Relaxed structures from a DFT study of interstitial Cl in InAlP2 (P-4m2)

They can include metastable forms and reference structures, such as a clean host or a free molecule. Learned potentials proposed many of the starting structures, and made any amorphous part.

A periodic cell (Al12ClIn12P24, charge -1), relaxed in r2SCAN:
49
Lattice="-4.0164 -8.0328 -5.6938 4.0164 -8.0328 5.6938 -8.0328 4.0164 5.6938" pbc="T T T"
Al -2.035 -9.953 -2.877
Al -2.048 -6.122 -2.876
Al -6.08 -6.016 -2.859
P -2.048 -12.011 -1.596
P -6.015 -8.041 -1.562
P -2.03 -4.064 -1.593
P -5.975 -4.01 -1.587
P -2.034 -8.038 -1.34
In -0.067 -12.021 -0.033
In -7.993 -8.038 0.016
In -0.038 -4.061 -0.039
In -7.912 -4.002 -0.004
In -3.993 -4.021 0.005
In -4.062 -8.02 0.094
In 0.013 -8.026 0.076
P -0.149 -13.99 1.506
Cl -10.071 -4.025 1.492
P -0.136 -2.115 1.528
P -4.045 -10.056 1.578
P -0.014 -10.054 1.551
P -7.909 -6.089 1.58
P -4.012 -5.994 1.601
P -0.009 -6.008 1.569
P -4.031 -2.01 1.557
P -7.935 -1.925 1.587
Al 1.97 -10.082 2.842
Al -2.017 -10.034 2.835
Al 1.983 -5.995 2.844
Al -6.047 -10.063 2.856
Al -5.988 -6.046 2.909
Al -2.003 -6.013 2.868
Al -5.996 -1.968 2.888
Al -2.048 -2.045 2.861
P -6.029 -12.058 4.085
P -2.028 -8.031 4.132
P 1.912 -8.041 4.066
P -6.027 -8.06 4.179
P -6.043 -4.002 4.172
P -2.046 -4.025 4.185
P -6.004 0.031 4.175
In 3.872 -8.058 5.636
In -4.011 -8.018 5.714
In -0.029 -8.043 5.695
In -4.051 -4.014 5.735
In -0.003 -4.011 5.692
P -0.043 -6.033 7.231
P -4.056 -6.021 7.263
P -4.039 -2.003 7.264
Al -2.036 -6.014 8.528

A periodic cell (Al12ClIn12P24, charge +1), relaxed in r2SCAN with forces of up to 0.18 eV/Å left:
49
Lattice="-4.0164 -8.0328 -5.6938 4.0164 -8.0328 5.6938 -8.0328 4.0164 5.6938" pbc="T T T"
Al -2.002 -10.048 -2.769
Al -6.024 -6 -2.846
P -6.039 -7.999 -1.55
P -1.973 -8.009 -1.551
P -6.05 -3.994 -1.555
P -2.004 -12.049 -1.493
P -2.002 -4.016 -1.548
P -10.038 -4.79 -1.065
In -3.991 -7.936 -0.053
In -4.048 -12.011 -0.003
In 0.01 -12.04 0.027
In -8.047 -7.982 -0.023
In 0 -8.037 0.046
In -4.013 -3.955 -0.013
In -0.037 -4.05 0.057
In -7.852 -4.163 0.195
In -0.173 -0.178 0.224
P -3.993 -9.951 1.489
P -3.999 -5.955 1.54
P -8.029 -2.011 1.544
P 0.007 -14.08 1.556
P -0.01 -10.045 1.592
P 0.018 -6.042 1.605
P -4.029 -1.958 1.558
P -7.977 -6.12 1.709
P -0.055 -2.141 1.729
Al -6.018 -9.43 2.521
Al -10.029 -2.004 2.847
Al -2.028 -10 2.865
Al 2.008 -10.047 2.868
Al -2.008 -6.001 2.856
Al 2.032 -5.994 2.89
Al -5.954 -5.824 2.884
Al -2.076 -2.02 2.927
Al -6.033 -1.947 2.853
P -2.001 -8.007 4.141
P 2.055 -8.033 4.146
P -6 -7.74 4.183
P -2.049 -4.023 4.181
P -6.023 -3.883 4.199
P -6.065 0.033 4.185
Cl -6.028 -10.645 4.389
In -3.988 -8.033 5.691
In 0.017 -8.003 5.671
In -4.016 -4.006 5.729
P -4.043 -6.024 7.239
P 0.011 -5.993 7.222
P -4.035 -1.952 7.217
Al -2.016 -6.134 8.413

A periodic cell (Al12ClIn12P24, atomic moments summing to 0.5 μB), relaxed in r2SCAN with forces of up to 0.17 eV/Å left:
49
Lattice="-4.0164 -8.0328 -5.6938 4.0164 -8.0328 5.6938 -8.0328 4.0164 5.6938" pbc="T T T"
Al -6.026 -5.985 -2.862
Al -1.996 -10.037 -2.792
P -6.056 -7.976 -1.555
P -1.976 -7.991 -1.562
P -6.07 -3.979 -1.566
P -1.995 -4 -1.556
P -2.004 -12.033 -1.488
P -10.036 -5.258 -0.808
In -3.999 -7.917 -0.066
In -4.049 -11.986 0.018
In 0 -8.016 0.037
In -8.099 -7.923 -0.046
In -4.018 -3.95 -0.041
In -0.007 -4.017 0.043
In -7.959 -4.135 0.112
In -0.082 -0.142 0.177
P 0.012 -14.057 1.549
P -3.998 -9.909 1.488
P -3.986 -5.937 1.532
P -8.039 -2.023 1.517
P -4.026 -1.969 1.54
P -0.007 -10.026 1.587
P 0.019 -6.022 1.604
P -7.947 -6.082 1.716
P -0.081 -2.113 1.744
Al -6.023 -9.399 2.58
Al -6.041 -2.054 2.807
Al -10.023 -1.985 2.834
Al -2.031 -9.984 2.855
Al 2.012 -10.022 2.87
Al -2.002 -5.986 2.859
Al -5.936 -5.823 2.891
Al -2.091 -2.014 2.939
P -1.991 -7.992 4.148
P -6.078 -0.133 4.114
P 2.072 -8.009 4.156
P -5.968 -7.693 4.197
P -2.056 -4.015 4.201
P -6.004 -3.915 4.214
Cl -6.083 -10.73 4.257
In -7.994 -8.008 5.701
In -3.982 -8.014 5.71
In 0.032 -7.982 5.682
In -4.008 -3.971 5.773
P -0.01 -5.978 7.244
P -4.036 -1.883 7.206
P -4.025 -6.003 7.268
Al -2.021 -6.201 8.494
Al -5.99 -1.961 8.578

A periodic cell (Al12ClIn12P24, atomic moments summing to 0.5 μB), relaxed in r2SCAN with forces of up to 0.24 eV/Å left:
49
Lattice="-4.0164 -8.0328 -5.6938 4.0164 -8.0328 5.6938 -8.0328 4.0164 5.6938" pbc="T T T"
Al -5.978 -6.05 -2.879
P -5.971 -8.038 -1.571
P -2.007 -4.165 -1.577
P -5.98 -4.044 -1.579
P -1.947 -11.708 -1.543
P -1.963 -7.948 -1.492
In -7.992 -7.976 -0.07
In -8.003 -4.003 -0.063
In -3.956 -12.056 -0.012
In -3.993 -8.054 0.024
In -3.99 -4.046 0.018
P 0.027 -14.127 1.503
P 0.026 -10.087 1.545
P -7.974 -5.984 1.513
P 0.013 -5.994 1.529
P -8.016 -2.018 1.517
P -3.994 -10.065 1.572
P -3.971 -6.052 1.581
P -4.063 -2.142 1.714
P 0.103 -2.12 1.691
Al -1.968 -10.069 2.844
Al -6.018 -10.032 2.838
Al -5.992 -6.032 2.843
Al -10.028 -2.07 2.798
Al -1.962 -6.021 2.877
Al -9.932 -5.823 2.854
Al -6.074 -2.057 2.909
Al -1.971 -2.043 2.884
P -6.04 -12.059 4.109
P -1.937 -8.058 4.131
P -5.998 -8.042 4.129
P -6.021 0.002 4.122
P -6.036 -4.056 4.176
P -1.986 -4.038 4.189
Cl 2.083 -6.622 4.386
P 2.007 -9.248 4.817
In -8.005 -8.075 5.675
In -3.971 -8.037 5.656
In -7.989 -4.04 5.748
In -4.024 -4.007 5.699
In -8.041 0.018 5.659
In -0.068 -8.204 5.837
In -7.936 3.828 5.779
P 0.035 -6.062 7.222
P -3.994 -6.035 7.22
P -3.982 -1.938 7.183
Al -5.998 -1.416 8.28
Al -6.001 -6.231 8.464
Al -1.98 -6.032 8.512

A periodic cell (Al12ClIn12P24, atomic moments summing to 0.5 μB), relaxed in r2SCAN with forces of up to 0.22 eV/Å left:
49
Lattice="-4.0164 -8.0328 -5.6938 4.0164 -8.0328 5.6938 -8.0328 4.0164 5.6938" pbc="T T T"
Al -6 -6.09 -2.895
Cl -1.581 -5.061 -1.829
P -5.924 -4.083 -1.633
P -1.975 -12.082 -1.501
P -1.969 -8.251 -1.495
P -6.031 -8.039 -1.543
P -2.08 -2.768 -0.741
In -7.962 -4.191 -0.167
In -4.013 -8.06 -0.017
In -4.118 -3.922 0.144
In 0.063 -3.839 0.205
P -7.977 -2.214 1.363
P -0.003 -14.132 1.472
P -8.019 -6.1 1.513
P -3.989 -6.036 1.528
P -0.004 -5.983 1.548
P -4.012 -10.063 1.552
P 0.016 -10.041 1.555
P -4.135 -1.921 1.717
P 0.067 -1.869 1.735
Al -10.021 -2.63 2.485
Al -6.034 -10.08 2.817
Al -1.994 -10.064 2.834
Al -6.015 -6.06 2.809
Al 1.989 -9.847 2.85
Al -9.961 -6.128 2.902
Al -1.997 -6.049 2.854
Al -6.155 -2.022 2.911
Al -2.035 -2.013 2.882
P -6.035 -12.102 4.089
P -6.025 -8.068 4.1
P -2.009 -8.067 4.14
P 1.978 -7.856 4.114
P -6.039 -4.063 4.132
P -2.009 -4.047 4.142
P -6.126 0.001 4.182
In -4.044 -0.064 5.649
In -4.041 -8.12 5.676
In -0.004 -8.058 5.713
In -7.974 -8.041 5.707
In -4.029 -4.081 5.683
In -8.005 -3.995 5.717
In 0 -4.039 5.698
P -4.061 -6.102 7.239
P -4.022 -2.052 7.214
P -0.013 -6.038 7.256
Al -2.041 -6.073 8.515
Al -6.019 -1.918 8.508
In -4.044 -4.079 11.314

A periodic cell (Al12ClIn12P24, charge -1), relaxed in r2SCAN with forces of up to 0.20 eV/Å left:
49
Lattice="-4.0164 -8.0328 -5.6938 4.0164 -8.0328 5.6938 -8.0328 4.0164 5.6938" pbc="T T T"
Al -6.282 -6.025 -2.766
P -2.058 -7.979 -1.696
P -2.053 -4.065 -1.716
P -2.062 -12.044 -1.586
P -6.072 -8.072 -1.558
P -6.181 -3.99 -1.543
In -4.045 -4.06 -0.138
In -0.032 -12.068 -0.027
In -4.026 -8.062 -0.044
In -0.137 -15.936 0.115
In -7.967 -8.026 0.107
In -8.012 -3.846 0.169
P -0.066 -10.006 1.476
P -4.02 -6.014 1.475
P -0.026 -6.002 1.474
P -3.946 -2.068 1.464
P -0.002 -2.012 1.472
P -4.122 -10.065 1.575
P -8.033 -5.956 1.551
P -0.335 -13.933 1.697
P -7.8 -1.849 1.717
Al -10.096 -1.998 2.467
Al -2.069 -10.059 2.774
Al -10.061 -6.019 2.808
Al -2.022 -6.025 2.788
Al -6.005 -5.852 2.793
Al -1.983 -2.03 2.793
Al -5.834 -1.972 2.914
Al -6.057 -9.95 3.096
P -2.032 -8.056 4.048
P 2.072 -8.074 4.015
P -6.076 -7.785 4.063
P -2.024 -4.028 4.107
P -5.967 -3.947 4.174
P -5.933 -0.03 4.21
P -6.089 -10.598 5.437
In 0.051 -8.184 5.5
In -4.078 -8.137 5.57
In -8.086 -3.985 5.584
In -8.089 0.007 5.563
In -0.043 -4.057 5.701
In -3.974 -4.01 5.742
P -0.017 -6.219 7.039
P -4.109 -6.138 7.09
P -3.978 -2.018 7.337
Al -2.058 -6.5 8.152
Al -6.063 -6.061 8.432
Al -6.058 -1.998 8.491
Cl -1.883 -4.545 9.043

A periodic cell (Al12ClIn12P24, atomic moments summing to 0.5 μB), relaxed in r2SCAN with forces of up to 0.25 eV/Å left:
49
Lattice="-4.0164 -8.0328 -5.6938 4.0164 -8.0328 5.6938 -8.0328 4.0164 5.6938" pbc="T T T"
Al -5.974 -5.995 -2.909
P -1.977 -8.059 -1.595
P -5.993 -7.92 -1.593
P -1.958 -4.046 -1.593
P -2.071 -12.031 -1.525
P -5.947 -4.124 -1.52
In -3.994 -8.078 -0.053
In -7.979 -8.047 0.008
In -7.979 -4.027 -0.008
In -3.919 -4.04 -0.003
In -3.957 -11.88 0.134
P 0.049 -14.088 1.499
P 0.07 -10.102 1.503
P -3.971 -6.08 1.501
P 0.055 -6.13 1.459
P 0.039 -2.05 1.506
P -7.981 -2.019 1.543
P -3.968 -2.018 1.525
P -7.989 -6.025 1.554
P -3.904 -9.932 1.702
Al -1.959 -6.628 2.573
Al -5.96 -6.061 2.822
Al -10.014 -6.048 2.821
Al -10 -2.035 2.808
Al -5.966 -2.028 2.83
Al -1.969 -1.849 2.755
Al -1.884 -10.244 2.851
Al -5.984 -10.034 2.87
Al 1.95 -6.018 2.92
P -5.961 -12.067 4.12
P 2.039 -8.069 4.119
P -5.976 -8.03 4.146
P -5.924 -4.05 4.099
P -5.965 -0.025 4.125
P -1.927 -8.376 4.152
Cl -1.877 -5.39 4.335
P -2.04 -2.762 4.845
In -8.012 -8.074 5.635
In -7.959 -4.111 5.594
In -3.948 -8.049 5.666
In 0.048 -8.033 5.684
In -7.994 -0.054 5.657
In -4.089 -3.878 5.838
P -3.949 -6.018 7.213
P 0.045 -5.998 7.21
P -4.075 -1.901 7.415
Al -5.961 -6.057 8.499
Al -1.945 -6.04 8.525
In -3.968 -4.052 11.339

A periodic cell (Al12ClIn12P24, atomic moments summing to 0.5 μB), relaxed in r2SCAN with forces of up to 0.19 eV/Å left:
49
Lattice="-4.0164 -8.0328 -5.6938 4.0164 -8.0328 5.6938 -8.0328 4.0164 5.6938" pbc="T T T"
Al -6.004 -6.026 -2.919
P -2.05 -8.164 -1.681
P -1.982 -11.952 -1.585
P -5.994 -8.036 -1.649
P -5.951 -4.018 -1.627
Cl -2.218 -2.648 -1.469
P -1.986 -5.239 -0.932
In -4.006 -8.056 -0.052
In -7.989 -3.992 -0.106
In -4.1 -4.192 0.1
P -0.009 -9.932 1.396
P -8.029 -6.008 1.446
P -0.007 -2.031 1.417
P 0 -14.048 1.47
P -3.972 -10.061 1.511
P -8.024 -1.989 1.456
P -4.002 -2.031 1.466
P 0.095 -6.083 1.606
P -4.075 -6.159 1.657
Al -10.052 -6.073 2.703
Al -10.042 -2.186 2.689
Al -1.986 -2.008 2.745
Al -5.998 -10.021 2.764
Al -1.95 -10.017 2.792
Al -6.091 -6.052 2.846
Al -1.972 -6.042 2.813
Al -6.013 -1.985 2.751
P -6.04 -3.985 4.048
P -1.968 -3.999 4.048
P -6.049 0.022 4.04
P -5.994 -12.027 4.053
P -6.05 -8.052 4.108
P -1.982 -8.04 4.114
P 2.082 -7.693 4.083
In -8.088 -3.918 5.548
In -4.026 -7.998 5.62
In 0.065 -8.036 5.607
In 0.015 -4.023 5.638
In -3.993 -3.939 5.551
In -3.998 0.042 5.561
In -8.015 -8.004 5.663
In -7.959 -0.116 5.694
P -3.994 -5.936 7.118
P -3.965 -1.945 7.129
P 0.012 -6.034 7.186
Al -6.021 -5.41 8.183
Al -2.006 -5.987 8.459
Al -5.924 -1.807 8.474
In -3.976 -4.007 11.299

A periodic cell (Al12ClIn12P24, charge -1), relaxed in r2SCAN with forces of up to 0.23 eV/Å left:
49
Lattice="-4.0164 -8.0328 -5.6938 4.0164 -8.0328 5.6938 -8.0328 4.0164 5.6938" pbc="T T T"
Al -2.05 -9.998 -2.87
Al -5.993 -5.973 -2.876
P -2.058 -3.888 -1.702
P -2.058 -12.017 -1.613
P -6.007 -7.97 -1.567
P -2.022 -7.966 -1.588
P -6.1 -4.021 -1.49
In -0.063 -12.004 -0.009
In -4.015 -7.95 0.023
In -4.019 -3.925 -0.037
In -0.135 -8.088 0.102
In -7.921 -7.976 0.09
In -8.013 -3.984 0.147
P -3.91 -1.767 1.329
P -0.006 -14.06 1.497
P -4.123 -10.008 1.522
P -0.067 -5.95 1.461
P -0.023 -1.974 1.485
P -8.079 -1.843 1.488
P -4.11 -5.947 1.583
P -0.322 -10.103 1.66
P -7.995 -5.987 1.692
Al -5.969 -1.509 2.473
Al -2.063 -5.959 2.779
Al -10.06 -1.927 2.815
Al -2.022 -1.914 2.79
Al -6.073 -10.152 2.852
Al -2.224 -10.053 2.938
Al -6.044 -6.066 3.134
Cl -5.753 -3.556 3.159
P 2.037 -8.007 3.888
P -6.074 -8.21 4.134
P -2.066 -7.953 4.084
P -2.068 -3.941 4.08
P -5.947 -12.083 4.201
P -5.91 0.042 4.225
In 0.077 -7.868 5.447
P -6.036 -5.307 5.467
In -4.065 -7.873 5.643
In -0.039 -3.943 5.634
In -8.09 0.06 5.557
In -3.91 -4.073 5.812
P 0.089 -5.968 7.163
P -4.022 -1.99 7.233
P -3.729 -6.075 7.398
Al -6.051 -5.948 8.081
Al -6.068 -1.939 8.428
Al -1.785 -6.034 8.627
In -4.064 -4.005 11.273

A periodic cell (Al12ClIn12P24, charge -1), relaxed in r2SCAN with forces of up to 0.18 eV/Å left:
49
Lattice="-4.0164 -8.0328 -5.6938 4.0164 -8.0328 5.6938 -8.0328 4.0164 5.6938" pbc="T T T"
In -4.014 -8.138 -5.535
Al -6.036 -5.961 -2.866
P -1.965 -7.969 -1.615
P -6.076 -3.95 -1.565
P -2.019 -11.983 -1.505
P -6.107 -7.922 -1.523
P -1.991 -3.977 -1.541
P -10.043 -5.538 -0.431
In -3.984 -7.847 -0.123
In -0.009 -7.978 0.023
In -4.021 -3.946 -0.032
In -4.042 -11.948 0.053
In -8.037 -4.134 0.062
P -3.935 -9.812 1.43
P 0.009 -14.026 1.539
P -8.064 -2.041 1.484
P -4.043 -1.977 1.547
P 0.004 -9.989 1.588
P 0.026 -5.975 1.596
P -3.958 -5.93 1.557
P -7.841 -6.04 1.774
P -0.173 -2.063 1.79
Al -6.016 -9.453 2.5
Al -10.022 -5.996 2.788
Al -6.072 -2.186 2.765
Al -10.021 -1.946 2.821
Al 2.012 -9.987 2.899
Al -2.018 -9.945 2.862
Al -1.976 -5.948 2.878
Al 2.038 -5.944 2.89
Al -5.873 -5.956 2.984
Al -2.146 -1.978 2.999
Cl -6.062 -11.35 3.453
P -6.115 -0.267 4.01
P -1.963 -7.955 4.175
P 2.077 -7.965 4.19
P -5.931 -7.899 4.247
P -5.976 -4.006 4.245
P -2.068 -3.991 4.252
In -4.208 0.245 5.618
In -8.018 -7.977 5.697
In 0.043 -7.944 5.746
In -7.982 0.087 5.733
In -3.924 -7.979 5.78
In -4.013 -3.92 5.848
P -4.096 -1.758 7.154
P -3.997 -5.964 7.345
P -0.058 -5.936 7.312
Al -2.036 -6.16 8.698

A periodic cell (Al12ClIn12P24, charge -1), relaxed in r2SCAN with forces of up to 0.17 eV/Å left:
49
Lattice="-4.0164 -8.0328 -5.6938 4.0164 -8.0328 5.6938 -8.0328 4.0164 5.6938" pbc="T T T"
Al -6.028 -5.969 -2.871
P -1.97 -7.972 -1.591
P -6.072 -3.959 -1.571
P -1.976 -3.984 -1.553
P -2.01 -11.996 -1.489
P -6.111 -7.928 -1.525
P -10.042 -5.574 -0.494
In -3.999 -7.866 -0.105
In -4.007 -3.954 -0.051
In -4.046 -11.957 0.05
In -0.005 -7.98 0.032
In -8.052 -4.152 0.037
In 0.01 -0.127 0.157
P 0.018 -14.041 1.537
P -3.965 -9.837 1.454
P -8.072 -2.057 1.46
P -4.029 -1.984 1.529
P -0.001 -9.996 1.59
P 0.035 -5.973 1.595
P -3.959 -5.927 1.552
P -7.857 -6.04 1.772
P -0.149 -2.073 1.796
Al -6.032 -9.404 2.527
Al -6.072 -2.197 2.725
Al -10.015 -6.002 2.83
Al -10.015 -1.959 2.82
Al -2.025 -9.951 2.862
Al 2.013 -9.992 2.891
Al -1.974 -5.949 2.87
Al -5.883 -5.906 2.969
Al -2.134 -1.979 2.99
Cl -6.111 -11.148 3.727
P -6.115 -0.298 3.978
P -1.968 -7.957 4.169
P 2.086 -7.977 4.187
P -5.933 -7.819 4.242
P -5.979 -3.977 4.243
P -2.066 -3.992 4.242
In -4.224 0.24 5.608
In -8.004 -7.987 5.704
In 0.045 -7.95 5.73
In -7.96 0.088 5.718
In -3.935 -7.981 5.768
In -4.008 -3.918 5.835
P -4.088 -1.766 7.156
P -3.999 -5.96 7.331
P -0.051 -5.945 7.302
Al -5.989 -1.935 8.587
Al -2.035 -6.208 8.658

A periodic cell (Al24ClIn24P48, charge -1), relaxed in r2SCAN:
97
Lattice="0 8.0328 11.3876 8.0328 -12.0491 0 8.0328 12.0491 0" pbc="T T T"
In 4.055 -4.052 -0.001
In 8.047 -4.004 0.006
In 12.047 -4.004 0.011
In 8.051 -0.009 0.001
In 12.045 -0.007 0.002
P 7.91 -9.971 1.527
P 4.15 -2.094 1.547
Cl 2.009 -0.012 1.495
P 8.059 1.999 1.54
P 12.032 2 1.542
P 4.147 2.079 1.534
P 7.909 9.954 1.542
P 8.036 -6.002 1.557
P 8.066 -2.006 1.558
P 12.026 -2.004 1.561
P 4.022 6.045 1.56
P 8.032 5.994 1.55
P 12.061 5.992 1.553
Al 2.011 1.918 2.811
Al 10.044 1.996 2.838
Al 14.018 2.031 2.849
Al 10.044 6.023 2.84
Al 10.044 10.124 2.824
Al 6.029 -6.03 2.859
Al 10.043 -6.028 2.854
Al 6.077 -2.039 2.865
Al 10.044 -2.011 2.863
Al 6.075 2.031 2.852
Al 6.029 6.02 2.858
Al 5.983 10.01 2.861
P 6.022 0.001 4.144
P 10.049 -0.001 4.149
P 14.073 0.001 4.141
P 2.015 3.99 4.101
P 10.046 4.005 4.126
P 10.046 8.047 4.104
P 6.048 -4.034 4.17
P 10.047 -4.021 4.157
P 6.049 4.02 4.163
P 14.042 4.018 4.164
P 6.016 8.017 4.168
P 10.053 12.055 4.358
In 8.045 -4.034 5.721
In 8.03 -0.002 5.688
In 12.067 -0.004 5.686
In 0.02 4.007 5.664
In 4.006 4.008 5.664
In 8.057 4.016 5.698
In 12.034 4.013 5.698
In 4.018 8.012 5.719
In 8.058 8.033 5.672
In 12.036 8.031 5.671
In 4.056 0.011 5.778
In 8.009 12.061 5.771
P 8.035 -6.054 7.239
P 8.033 -2.005 7.238
P 8.043 2.002 7.241
P 12.047 2 7.243
P 4.022 5.993 7.24
P 8.056 6.021 7.227
P 12.035 6.02 7.227
P 4.028 10.042 7.236
P 4.033 2.044 7.273
P 8.034 10.02 7.251
P 12.056 10.016 7.252
P 8.026 14.092 7.271
Al 6.021 -2.009 8.524
Al 10.046 -2.021 8.523
Al 6.04 2.018 8.541
Al 10.043 1.99 8.546
Al 2.012 6.024 8.531
Al 6.045 6.001 8.508
Al 10.044 6.02 8.538
Al 14.044 5.999 8.507
Al 6.034 10.041 8.525
Al 10.044 10.034 8.538
Al 6.017 14.067 8.538
Al 10.044 14.075 8.556
P 6.02 0.003 9.813
P 10.048 -0.012 9.846
P 6.056 4.015 9.828
P 10.049 4.01 9.83
P 14.035 4.011 9.828
P 2.017 8.029 9.761
P 6.103 8.019 9.765
P 10.049 8.024 9.835
P 13.989 8.016 9.763
P 10.045 12.046 9.824
P 6.039 12.053 9.812
P 2.017 4.023 9.86
In 4.147 8.02 11.345
In 15.95 8.017 11.331
In 8.011 0.032 11.383
In 8.037 12.036 11.379
In 12.054 12.036 11.378
In 4.05 12.081 11.385
In 8.006 16.027 11.381

A periodic cell (Al24ClIn24P48, charge +1), relaxed in r2SCAN with forces of up to 0.11 eV/Å left:
97
Lattice="0 8.0328 11.3876 8.0328 -12.0491 0 8.0328 12.0491 0" pbc="T T T"
In 4.045 -4.054 0.043
In 8.035 -4.003 0.018
In 12.05 -3.999 0.018
In 8.028 0.01 0.005
In 12.054 0.009 0.001
In 8.034 4.019 0.01
In 12.059 4.02 0.01
In 8.009 7.996 0.045
In 4.214 -0.178 0.232
In 7.84 11.867 0.233
P 8.048 -10.051 1.519
P 4.004 2.001 1.518
P 8.022 2.014 1.55
P 12.064 2.013 1.55
P 8.036 -6.027 1.55
P 8.03 -1.998 1.565
P 12.05 -1.993 1.567
P 4.018 6.031 1.551
P 8.024 6.002 1.584
P 12.055 6.003 1.588
P 4.067 -2.156 1.725
P 7.979 9.893 1.732
Al 10.042 -6.025 2.84
Al 10.038 -1.985 2.847
Al 2.009 1.993 2.843
Al 6.006 2.024 2.832
Al 10.041 2.028 2.829
Al 14.077 2.028 2.832
Al 6.041 -6.021 2.862
Al 6.082 -2.043 2.94
Al 6.008 6.023 2.867
Al 10.037 6.021 2.87
Al 5.961 9.999 2.944
Al 10.041 10.01 2.942
P 10.045 -4.008 4.127
P 5.993 0.024 4.133
P 10.045 0.032 4.13
P 14.096 0.024 4.125
P 2.011 4.012 4.124
P 6.011 4.013 4.141
P 10.044 4.017 4.149
P 14.072 4.021 4.136
P 6.06 -4.043 4.202
P 2.012 0.003 4.165
P 5.989 7.997 4.21
P 10.046 8.003 4.204
In 8.004 0.099 5.632
In 12.086 0.101 5.629
In 8.081 -4.013 5.711
In 4.019 0.014 5.721
In 0.009 4.015 5.678
In 4.009 4.016 5.683
In 8.022 4.062 5.679
In 12.065 4.066 5.678
In 3.971 8.034 5.716
In 8.018 8.045 5.727
In 12.07 8.044 5.728
In 8.037 12.065 5.718
P 8.032 -6.028 7.246
P 8.005 -1.929 7.168
P 8.023 2.064 7.233
P 12.061 2.07 7.228
P 4.053 10.124 7.168
P 4.01 2.03 7.258
P 4.014 6.023 7.25
P 8.02 6.042 7.265
P 12.061 6.042 7.268
P 8.021 10.056 7.267
P 12.064 10.055 7.272
P 8.038 14.08 7.254
Al 10.045 -1.412 8.179
Al 6.022 2.043 8.541
Al 10.043 2.237 8.493
Al 2.003 5.847 8.47
Al 10.039 6.097 8.541
Al 6.025 14.091 8.539
Al 6.045 -1.967 8.561
Al 6.018 6.033 8.562
Al 14.062 6.026 8.563
Al 6.009 10.087 8.562
Al 10.039 10.067 8.552
Al 10.038 14.038 8.556
P 6.028 0.034 9.834
P 10.046 0.304 9.804
P 14.092 8.046 9.841
P 5.995 8.05 9.844
P 10.041 8.075 9.849
P 6.03 12.086 9.84
P 6.026 4.034 9.856
P 14.061 4.028 9.861
P 10.041 4.145 9.865
P 10.049 12.055 9.856
P 10.043 16.011 9.908
Cl 2.002 9.395 10.034
P 2.012 7.254 10.362
In 8.039 0.02 11.361
In 4.021 12.074 11.367

A periodic cell (Al24ClIn24P48, atomic moments summing to 0.5 μB), relaxed in r2SCAN:
97
Lattice="0 8.0328 11.3876 8.0328 -12.0491 0 8.0328 12.0491 0" pbc="T T T"
In 4.008 -4.043 0.034
In 8.027 -4.009 0.011
In 12.054 -4.006 0.008
In 8.025 4.014 0.009
In 12.069 4.016 0.006
In 8.037 7.997 0.041
In 4.113 -0.162 0.16
In 7.934 11.874 0.174
P 8.049 -10.054 1.507
P 8.039 -6.031 1.546
P 3.995 1.999 1.501
P 8.017 2.007 1.548
P 12.068 2.007 1.546
P 4.012 6.028 1.547
P 8.033 -2.006 1.561
P 12.045 -2.002 1.56
P 8.016 5.996 1.589
P 12.059 6.001 1.584
P 4.094 -2.144 1.726
P 7.953 9.895 1.738
Al 10.04 -6.025 2.844
Al 10.038 -1.993 2.846
Al 2.005 1.99 2.83
Al 5.991 2.019 2.815
Al 10.041 2.022 2.823
Al 14.085 2.02 2.822
Al 6.046 -6.027 2.86
Al 6.091 -2.067 2.945
Al 5.996 6.021 2.868
Al 10.038 6.014 2.862
Al 5.949 9.981 2.947
Al 10.043 9.995 2.907
P 10.042 -4.011 4.138
P 2.012 -0.011 4.143
P 5.997 0.017 4.11
P 10.042 0.029 4.123
P 14.084 0.015 4.114
P 2.009 4.005 4.123
P 5.997 4.007 4.133
P 10.042 4.013 4.145
P 14.085 4.014 4.133
P 6.086 -4.063 4.221
P 5.963 7.985 4.227
P 10.045 7.996 4.196
In 8.001 0.106 5.626
In 12.081 0.098 5.63
In 4.024 -0.009 5.693
In 0.015 4.006 5.69
In 4.003 4.009 5.691
In 8.011 4.065 5.666
In 12.073 4.067 5.664
In 8.012 8.034 5.713
In 12.075 8.032 5.715
In 8.031 12.041 5.69
In 8.098 -4.016 5.754
In 3.951 8.029 5.756
P 8.015 -1.9 7.167
P 4.014 1.994 7.238
P 8.018 2.076 7.224
P 12.063 2.08 7.218
P 4.036 10.141 7.176
P 8.029 14.042 7.236
P 8.052 -6.051 7.271
P 3.988 6.001 7.274
P 8.013 6.038 7.261
P 12.062 6.036 7.264
P 8.02 10.042 7.257
P 12.066 10.041 7.258
Al 10.042 -1.388 8.265
Al 6.054 -1.976 8.547
Al 6.018 2.035 8.537
Al 10.042 2.29 8.479
Al 2 5.738 8.55
Al 10.036 6.106 8.534
Al 10.042 10.02 8.54
Al 6.001 10.078 8.548
Al 10.036 13.907 8.523
Al 6.025 14.082 8.536
Al 6.004 6.026 8.561
Al 14.069 6.021 8.561
P 6.036 0.025 9.83
P 10.048 0.398 9.793
P 5.979 8.047 9.838
P 14.112 8.041 9.838
P 6.023 12.077 9.836
P 6.012 4.026 9.857
P 14.072 4.021 9.86
P 10.04 4.177 9.864
P 10.042 8.059 9.857
P 10.046 11.972 9.862
P 10.036 15.816 9.869
Cl 1.967 9.392 9.985
P 2.011 6.815 10.576
In 8.066 0.014 11.345
In 8.01 8.036 11.385
In 12.076 8.036 11.381
In 3.995 12.071 11.35
